## vanadium hafnium silicide (V2HfSi) (#225), under uniaxial strain of +2% in the [001] direction
MACE-MPA-0 (machine-learned potential) results
energy difference ΔE with respect to the unstrained lattice: 0.739 meV per atom
axial stress under uniaxial loading (tensile positive): 0.743 GPa

## HfTiN2 (P-6m2), +0.75% shear strain between [11-20] and [1-100]
MACE-MPA-0 (machine-learned potential) results
energy difference ΔE with respect to the unstrained lattice: 0.323 meV per atom
τ_shear: 1.299 GPa

## S7SeZn8 (#156), (0001) biaxial strain, ε = -1.5%
GGA-PBE results
energy difference ΔE with respect to the unstrained lattice: 4.761 meV per atom
mean biaxial stress (tension positive): -2.244 GPa

## potassium lanthanum platinum antimonide (KLaPt2Sb2) (#25), (001) biaxial strain, ε = -1.5%
PET-OMat-S (machine-learned potential) results
energy difference ΔE with respect to the unstrained lattice: 1.873 meV per atom
mean biaxial stress (tension positive): -0.774 GPa